First-principles data

At the PBE level, a two-dimensional (2D) nanosheet of ordered InTa0.5Nb0.5P2I2 shows a mean distance to the nearest neighbour of 2.628 Å, a height between the outermost atoms of 3.255 Å, a lattice constant a of 7.779 Å, a lattice constant b of 14.06 Å and a mean distance from the I site to its first shell of neighbours of 3.052 Å.